Simulation summary

DFT-HSE06 gives lead lanthanum tin oxide (PbLa₂SnO₆) (space group R3, No. 146) a bulk modulus of 93 GPa.

DFT (LDA) predicts that Ca4Ru (space group Pm-3m) has a bulk modulus of 36 GPa.

PET-OMat-S (machine-learned potential) predicts that tantalum vanadium nitride (Ta₂VN₃) (space group Ima2, No. 46) has a bulk modulus of 298 GPa.

optB88-vdW predicts that BaCaLa2Rh (space group P4/mmm) has a bulk modulus of 39 GPa.